| formula | case | theory | remark | ΔE_B(Y 3d5/2) relative to the substrate line [eV] |
|---|---|---|---|---|
| bixbyite-phase Y2O3 (111) surface after fluorination (3.1 × 10¹⁴ bridging F atoms/cm²) | surface Y atom (bonded to 5 O, and to 2 O of the adsorbate; 1.4 Å below the adsorbate-free surface's top heavy atom) beside reacted acetylacetone (enol) (split into C5H7O2 (on Y) and H (on O)), coverage 0.52 per nm² | HSE06 ΔSCF on r2SCAN+rVV10 geometries | its lab check passed, but had no case like this; other products may be lower; less sure for a transition metal in a compound | 0.53 |